Computed values

Calculations on CrF4In2 (I4/mmm) with LDA+U yield an electronic density of states near the Fermi level (within about 0.2 eV) of 0.258 states/eV per atom, a spin polarisation of the electronic states near the Fermi level of 28.88 % and a largest on-site spin moment of 2.884 μB.
With revPBE, we obtain for 2H-silicon (-1.5% biaxial strain in the (0001) plane) a lowest q = 0 optical phonon frequency ν_opt (minus sign if imaginary) of 106.0 cm⁻¹.
Calculations on Cd4SSe2Te (P3m1) (+1.5% biaxial strain in the (0001) plane, other dimensions held) with PBE (remark: doubtful: the gap is so narrow that the bands may be crossed or inverted) yield a calculated minimum direct band gap of 0.035 eV.
Calculations on PdPt3Si4 (Pm) with LDA yield a formation energy of -0.69 eV atom⁻¹.
In the lab, unstrained FeCl2 (R-3m) shows a density of 3.2 g/cm³. With rev-vdW-DF2, we obtain for FeCl2 (C2/m) (+3% biaxial strain in the (001) plane) (remark: not the ground state) an a of 6.399 Å, a unit cell dimension b of 3.548 Å, a c lattice constant of 6.045 Å, a theoretical density of 3.283 g/cm³, a mean NN distance of 2.469 Å and a shortest bond length from Cl to its first coordination sphere of 2.469 Å.
Calculations on As2Os (Pnnm) (on the lattice of FeAs2) with MACE-MPA-0+D3(BJ) (machine-learned potential) yield an isotropic shear modulus μ (Hill approximation) of 159.6 GPa, an aggregate Young's modulus Y (VRH) of 421.2 GPa, a ν (Hill average) of 0.320, a longitudinal sound speed in the polycrystalline material of 6.780 km s⁻¹, a polycrystalline transverse sound velocity of 3.490 km s⁻¹ and a Debye temperature derived from elastic moduli of 478.6 K.
Calculations on InAlN2 (P3m1) (+2% biaxial strain in the (0001) plane, other dimensions held) with PBE yield a lowest q = 0 optical phonon frequency ν_opt (minus sign if imaginary) of 148.4 cm⁻¹.
Calculations on a freestanding sheet of molybdenum diselenide with PBE yield an E_vac − E_CBM of 3.88 eV.